Computed values

PBEsol on HSE06 geometries gives Os_{Zr} in monoclinic ZrO2 (charge -1, spin 1/2, about C1 symmetry, nucleus: Os with 6 O at 2.01 to 2.21 Å, part of the defect and with the most spin) (remark: transition-metal guests' couplings missed their lab check; the orbital term is left out, and may be large; the isotropic part lacks core polarization) a ¹⁸⁹Os hyperfine anisotropy (A∥ − A_iso)/2 of -73.8 MHz.

DD-PBE0 on HSE06 geometries gives Os_{Si} in β-Si3N4 (charge +1, spin 1/2, about Cs symmetry, nucleus: Os with 4 N at 1.84 to 1.96 Å, part of the defect and with the most spin) (remark: transition-metal guests' couplings missed their lab check; the orbital term is left out, and may be large; the isotropic part lacks core polarization) a ¹⁸⁹Os hyperfine anisotropy (A∥ − A_iso)/2 of -73.5 MHz.

DD-PBE0 on HSE06 geometries gives Os_{Hf} in monoclinic HfO2 (charge -3, spin 1/2, about C1 symmetry, nucleus: Os with 4 O at 1.97 to 2.09 Å and 1 Hf at 2.62 Å, part of the defect and with the most spin) (remark: transition-metal guests' couplings missed their lab check; this charge is never the stable one; the orbital term is left out, and may be large; the isotropic part lacks core polarization) a ¹⁸⁹Os hyperfine anisotropy (A∥ − A_iso)/2 of -75.3 MHz.